Simulation summary

When the (110) facet of Al3 Fe4 Si1 (P4/mmm, no. 123) (film thickness 9.9 Å) is calculated with PBEsol, the average nearest-neighbor distance ⟨dNN⟩ is 2.402 Å, the separation of the film's two opposite outermost atomic planes is 8.518 Å and the minimum nearest-neighbour distance is 2.304 Å.

We ran r2SCAN on a neutral Cr antisite on the Al site (next to 8 Al, 2 Cr and 2 Ti) in Al6 Cr1 Ti1 (P4/mmm, no. 123) (vs. pure elements, 32 atoms/cell) (remark: doubtful: it includes the strain energy of another functional's geometry) and found that its ΔEf is 1.30 eV.

We ran rev-vdW-DF2 on Hf2 S3 Se3 Zr1 (R3, no. 146) and found that its formation energy per atom is -1.54 eV/atom.

When Cd3 Pd6 Pt2 Zn1 (I4mm, no. 107) is calculated with r2SCAN+SOC, the electronic density of states near the Fermi level (within about 0.4 eV) is 0.625 states/eV per atom.

When B2 TiCo (Pm-3m) is calculated with MS-PBEl, the electronic density of states near the Fermi level (within about 0.4 eV) is 0.646 states/eV per atom, the spin polarization ratio near the Fermi energy is 57.51 % and the maximum local spin moment is 1.300 μ_B.

When the (101) facet of Fe2 Mn5 Ni3 (P4/mmm, no. 123) (film thickness 11.2 Å) is calculated with PET-OMat-S (machine-learned potential), the E_surf is 2.20 J/m^2.

We ran r2SCAN on Nb substituting for Ta (site 1 of 3) in Ta5Al3 (Cmmm) (1 in 20) and found that its cell parameter a is 8.559 Å, its cell parameter along the b axis is 8.706 Å, its c is 3.655 Å, its average distance from the dopant site to its 12 nearest neighbors is 2.916 Å and its relative change in volume per atom is 0.045 %.

We ran PBEsol on the (100) facet of Mn1 O6 Sr2 Te1 (I4/m, no. 87) (film thickness 11.2 Å) (remark: not the ground state) and found that its IP is 4.69 eV.

When the (10-10) facet of Ir3 Nb1 (P6_3/mmc, no. 194) (film thickness 9.6 Å) is calculated with PBEsol, the E_surf is 3.23 J/m^2.

We ran r2SCAN on an As-on-Se substitution (site 2 of 7) in Be3 Cd2 Se7 Zn2 (Cm, no. 8) (1 in every 21 substituted) and found that its cell parameter a is 6.793 Å, its cell parameter along the b axis is 3.922 Å, its c is 23.07 Å, its average distance from the dopant site to its 4 nearest neighbors is 2.321 Å and its relative change in volume per atom is -0.300 %.

We ran HISS+SOC on the (100) facet of Al1 Ba1 Ge1 Zn2 (I4mm, no. 107) (film thickness 13.3 Å) (remark: doubtful: it includes the strain energy of another functional's geometry) and found that its E_surf is 0.81 J/m^2.

When an As-on-Al substitution in Al2 Ru1 (I4/mmm, no. 139) (1 in every 18 substituted) is calculated with r2SCAN+rVV10 (remark: doubtful: it includes the strain energy of another functional's geometry), the ΔE_sub is 1.58 eV.